Simulation summary

## CoSi(100) grown on PtS(101)
r²SCAN+rVV10 results
remark: this method failed a lab check: work of separation
ideal work of separation: 1.83 J m⁻²

## MgPd(100) grown on Pd₂B(010)
r²SCAN+rVV10 results
ideal work of separation: 3.31 J m⁻²
shortest distance across the interface: 2.08 Å
contact potential: 0.00 eV

## Ru₂P in contact with AlN(0001)
r²SCAN results
areal energy density of the interface: 2.09 J m⁻²

## cubic HfO₂(111) grown on BeP₂(111̄)
r²SCAN+rVV10 with HSE06 band edges results
valence band discontinuity ΔEv (positive if higher in HfO₂): -3.21 eV
conduction band discontinuity ΔEc (positive if higher in HfO₂): 0.68 eV

## In(101) in contact with CaO(001)
r²SCAN+rVV10 with HSE06 band edges results
n-type SBH: 2.20 eV

## crystalline Mo₃Ti electrode on a-ZrO₂, with 7 interfacial O atoms per nm²
r²SCAN with HSE06 band edges results
remark: a learned potential made the glass; doubtful
p-type SBH: 3.716 eV

## amorphous SiO₂/largely crystalline HfO₂ with a mixed oxide layer of 50% Dy and 50% Pr
r²SCAN with HSE06's opening results
remark: a learned potential made the glass; 4f levels left out
theoretical VBM-to-CBM gap of the slab: 4.974 eV

## AgTc electrode on a-HfO₂
r²SCAN results
remark: a learned potential made the glass; this method failed a lab check: effective work function on HfO₂
effective gate work function φm,eff: 4.018 eV

## P-6m2 MoP(10-11) on P21/m V2O5(001)
r²SCAN+rVV10 results
remark: this method failed a lab check: work of separation
ideal work of separation: 1.53 J m⁻²

## Ni(111) on BaWO4(001) (scheelite structure)
r²SCAN+rVV10 results
interface distance d_int: 2.13 Å

## R32 Ga7Te10(01-12) on F-43m InAs(110)
r²SCAN+rVV10 with HSE06 band edges results
valence band discontinuity ΔEv (positive if higher in Ga₇Te₁₀): -0.23 eV
conduction band discontinuity ΔEc (positive if higher in Ga₇Te₁₀): 0.97 eV

## Cu(001) in contact with polar orthorhombic hafnia-structured ZrO₂(210)
r²SCAN+rVV10 with HSE06 band edges results
n-type SBH: 2.07 eV
measured: Cu on ZrO2: Schottky barrier for electrons 3.25 eV (ALD film on (100) Si, internal photoemission)